With r2SCAN, we obtain for Al6N5Sb in Cm a formation energy of -1.1 eV/atom.
Calculations on SnC3O8 in Cmmm with PBE (remark: doubtful: it includes the strain energy of another functional's geometry) yield a formation energy of 0.2 eV/atom.
Calculations on CrFe4Co10Ga5 in R-3m with PBE yield a formation energy of -0.2 eV/atom.
With vdW-DF-cx, we obtain for CdZnP4 in F222 a formation energy of -0.1 eV/atom.
Calculations on SnTiMoTe6 in Cm with r2SCAN (remark: doubtful: it includes the strain energy of another functional's geometry) yield a formation energy of -0.3 eV/atom.
Calculations on Cs2CuPBr6 in P4/mmm with SevenNet-l3i5 (machine-learned potential) yield a formation energy of -0.9 eV/atom.
Calculations on rock-salt InN in Fm-3m (started as Cmcm) with LDA yield a formation energy of -0.2 eV/atom. Measurements on InN (P63mc) find a formation enthalpy of -4.8 kcal/mol (298 K).
Calculations on PtGeO2 in R-3m with PBEsol (remark: doubtful) yield a formation energy of -0.7 eV/atom.